Task: estimate the rev-vdW-DF2 result for a sheet of HfZrS6.
Answer: max. Γ phonon freq. (computed cell) 508.4 cm⁻¹

Q: What does SevenNet-0 (machine-learned potential) give for LaYGa<sub>2</sub>O<sub>6</sub> (R32, no. 155)?
A: The max. Γ phonon freq. (computed cell) is 658.3 cm⁻¹.

Task: estimate the PET-OMAD-S+D3(BJ) (machine-learned potential) result for K<sub>3</sub>RbCd<sub>2</sub>Cl<sub>4</sub>Br<sub>4</sub> (Amm2, no. 38).
Answer: max. Γ phonon freq. (computed cell) 295.6 cm⁻¹

Q: What does BEEF-vdW give for Cs<sub>2</sub>NaLiTeSe (I2<sub>1</sub>2<sub>1</sub>2<sub>1</sub>, no. 24) (remark: doubtful: the result may have an error that comes from the set-up or the analysis)?
A: The max. Γ phonon freq. (computed cell) is 390.4 cm⁻¹.